DFT results

PBE+D3(BJ) run on LiSbSe2 (R-3m), neutral vacant selenium site (Va_{Se}), supercell size: 28 atoms, reference: pure elements (remark: doubtful: it includes the strain energy of another functional's geometry) finished: formation energy = 2.0 eV
RPBE run on NiPtMo (Imm2), neutral molybdenum on the nickel site (Mo_{Ni}), supercell size: 27 atoms, reference: pure elements (remark: doubtful: it includes the strain energy of another functional's geometry) finished: formation energy = 1.5 eV
LAK run on NbTaN2 (P-6m2), neutral nitrogen self-interstitial (N_{i}), supercell size: 32 atoms, reference: pure elements (remark: doubtful: it includes the strain energy of another functional's geometry) finished: formation energy = 5.4 eV
r²SCAN run on GeSi3 (Pmma), neutral vacant germanium site (Va_{Ge}), Si-rich limit, 32-atom supercell finished: formation energy = 3.9 eV
r²SCAN+rVV10 run on KSbP2S7 (C2), neutral antimony on the sulfur site (Sb_{S}) (site 1 of 4), supercell size: 33 atoms, reference: pure elements (remark: doubtful: it includes the strain energy of another functional's geometry) finished: formation energy = 1.8 eV
PET-OMat-S (machine-learned potential) run on CaCdO2 (P-4m2), neutral lithium interstitial defect (Li_{i}), supercell size: 32 atoms, reference: pure elements finished: formation energy = -1.5 eV
GGA-PBEsol run on ZnMgO2 (R-3m), neutral hydrogen interstitial defect (H_{i}), supercell size: 28 atoms, reference: pure elements finished: formation energy = 2.7 eV
SCAN run on Ge2Si (P3m1), neutral silicon self-interstitial (Si_{i}), Si-rich limit, 36-atom supercell (remark: doubtful: it includes the strain energy of another functional's geometry) finished: formation energy = 3.7 eV
r²SCAN+D3(BJ) run on Al4GeO8 (C2/m), neutral Al vacancy (4-fold site), 26-atom cell, from the pure elements (remark: doubtful: it includes the strain energy of another functional's geometry) finished: formation energy = 12.9 eV
MACE-MPA-0 (machine-learned potential) run on AlAgRhRu (F-43m), neutral vacant ruthenium site (Va_{Ru}), supercell size: 32 atoms, reference: pure elements finished: formation energy = -0.6 eV
LDA run on GeSb2S2Te2 (R3m), neutral Sb vacancy (next to 6 Te), 28-atom cell, from the pure elements (remark: doubtful: it includes the strain energy of another functional's geometry) finished: formation energy = 1.6 eV
MACE-MPA-0+D3(BJ) (machine-learned potential) run on Zn2STe (R3m), neutral vacant tellurium site (Va_{Te}), supercell size: 28 atoms, reference: pure elements finished: formation energy = 2.3 eV